1. Ti4IrRh3As4 (space group P-43m), on the lattice of Hf4IrRh3As4: MN15-L conduction-band effective mass 2.55 m_0
2. BiSbTe3, two-dimensional structure, +4% uniaxial strain along the shortest lattice vector: HSEsol E_vac − E_CBM 4.64 eV